{"compound": "α-cristobalite SiO2(101) with a surface fluorine density of 4.9 nm⁻²", "system": "etch step (*O)2SiF2 + H2O(g) → (*O)SiF2(OH) + *OH (H2O breaking the Si-O back bond; once the site has reacted with 1 HF), simulation box with 1.63 nm² in-plane area", "method": "r²SCAN+rVV10", "remark": "charges from the smooth valence density", "overall Bader (AIM) charge on the atoms of gas-phase origin at the TS geometry [e]": -0.03, "q_Bader summed over the atoms from the gas (adsorbed product state) [e]": -0.09}
{"compound": "adsorbate-free Rh(111)", "system": "surface Rh atom (bonded to H and 9 Rh; level with the adsorbate-free surface's top heavy atom; one of 7 alike) beside the adsorbed product of the step SiH3* → SiH2* + H* (earlier: SiH4 dissociates at its bond to H), 1.01 nm⁻² coverage", "method": "PBEsol ΔSCF on r²SCAN+rVV10 geometries", "remark": "its lab check passed, but had no case like this; two H had left the Si atom beforehand, which the equation doesn't show; the product may have lower forms", "binding energy Eb of the rhodium 3d5/2 level with respect to the Fermi energy after calibration to one experimental line [eV]": 306.83, "EB(Rh 3d5/2) − EB(substrate Rh 3d5/2) [eV]": -0.38}
{"compound": "gas-phase reaction Ti(NHMe)(OMe)3 → Ti(OMe)3 + NHMe", "method": "a collision-limit estimate on ωB97M(2)//PBE0-D3(BJ)", "remark": "not checked against measurements", "upper-limit estimate of log10(k∞ / s⁻¹) at T = 200 °C": -14.2, "upper-limit estimate of log10(k∞ / s⁻¹) at T = 300 °C": -8.2, "upper-limit estimate of log10(k∞ / s⁻¹) at T = 400 °C": -3.9}
{"compound": "w-aluminium nitride", "system": "beryllium on the aluminum site adjacent to an aluminum-site vacancy, total magnetization (μB): 1 for q = +1, 0 for q = 0, metastable minimum for q = 0", "method": "DFT (r2SCAN)", "remark": "the same atoms are lower as another defect", "mass-weighted lattice relaxation ΔQ between the +1 and 0 charge states [amu^½ Å]": 0.98, "maximum ionic displacement between the +1 and 0 charge states [Å]": 0.09}
{"compound": "amorphous In-Ga-Zn oxide (In:Ga:Zn = 10:1:1)", "system": "O atom (bonded to 3 In at 2.06 to 2.13 Å), defect-free, quenched sample 1", "method": "r²SCAN with semicore states", "remark": "such values missed their lab check; a learned potential made the glass", "¹⁷O quadrupolar coupling constant C_Q [MHz]": 4.34}
{"compound": "hydroxylated bixbyite In2O3(111) surface with a bridging OH density of 3.4 nm⁻²", "system": "reaction O-H* + O-InMe2* → (O)2InMe* + CH4 (later ligand exchange; following O-H* + InMe3 → O-InMe2* + CH4; the grafted In is bonded to one O and one OH of the surface), slab model with a 1.78 nm² lateral cell", "method": "RPBE//r²SCAN+rVV10", "remark": "r2SCAN+rVV10 missed its lab check on barriers; a lower path may exist", "activation barrier [eV]": 1.30, "reverse activation energy from an intermediate [eV]": 0.91}
{"compound": "first intermediate in the aqueous cleavage of the Ge-Si bond of Ge(OSiH3)2(SiH3)-SiH3 (a cluster model of SiGe under its native oxide) by OH⁻", "system": "3 further explicit waters, etchant at 1 mol/L, associative path; at this point: adduct", "method": "ωB97M-V/SMD//B3LYP-D4", "Wiberg index of the scissile Ge–Si bond to the leaving group": 0.93, "central Ge atomic charge (IAO) [e]": 0.84, "IAO-derived partial atomic charge on the Si being displaced [e]": 0.41}
{"compound": "gaseous AlMe(iBu)", "system": "name: isobutyl(methyl)aluminium", "method": "B2GP-PLYP-D3(BJ)//ωB97X-D3(BJ)", "adiabatic ionization potential [eV]": 5.79}
{"compound": "single Ga-for-Ta substitution 4.2 Å under the terminating Si plane of TaSi2(10-12)", "method": "BEEF-vdW on rescaled rev-vdW-DF2 geometries", "remark": "the same calculation in rev-vdW-DF2 missed its lab check on pure metals", "Ga-on-Ta defect formation energy E_f (chemical potentials: gas-phase GaH3 − 3/2 H2 for Ga, elemental solid for Ta) [eV]": 2.68}
{"compound": "amorphous InGaZnO4 (cooled at 270 K/ps)", "system": "O atom (bonded to 2 In and 2 Zn; 3.20 Å from the defect) at interstitial H (charge +1; as a hydroxyl; nearest metals Ga at 2.4 Å, In at 2.6 Å, In at 2.8 Å, Zn at 2.9 Å and Ga at 3.1 Å)", "method": "HSE06 on r²SCAN geometries", "remark": "such values missed their lab check; a learned potential made the glass", "¹⁷O quadrupolar coupling constant C_Q [MHz]": -2.41}
{"compound": "oxygen interstitial (O_i) in a-In-Ga-Zn-O with In:Ga:Zn = 5:1:3", "system": "at a site where it rests at charge 0 as a peroxide ion, with O bonded to Ga at 1.92 Å, In at 2.46 Å, In at 2.61 Å, and O bonded to Zn at 2.11 Å, In at 2.15 Å, Fermi level at the conduction band minimum, against ½O2", "method": "HISS", "remark": "a learned potential made the glass; not checked against measurements, and a related check on crystals missed; one site in one model", "formation energy in charge state 0 [eV]": 0.87, "formation energy in charge state -2 [eV]": -1.45}
{"compound": "H2O2-induced Ge–Si bond oxidation in aqueous medium for a cluster mimicking SiGe beneath a native oxide film (Ge(OSiH3)(SiH3)2-SiH3)", "system": "3 extra explicit H2O, [etchant] = 1 M, multistep oxidation pathway", "method": "ωB97M-V/C-PCM//B3LYP-D4", "remark": "this method missed its lab check", "Gibbs free energy of the reactant complex relative to the separated reactants at 25 °C [kJ/mol]": 38.3, "free energy ΔG of the first reaction intermediate (scissile bond intact) relative to the separate reactants at 25 °C [kJ/mol]": 81.5, "relative Gibbs free energy of intermediate 2 at 25 °C (bond broken and not replaced, separated reactants = 0) [kJ/mol]": 68.4, "Gibbs energy of the third transition state relative to the separated reactants (Ge-O forms, O-O breaks and 2 H transfers, 25 °C) [kJ/mol]": 108.0, "free energy of the product complex with respect to the isolated reactants at 25 °C [kJ/mol]": -413.6}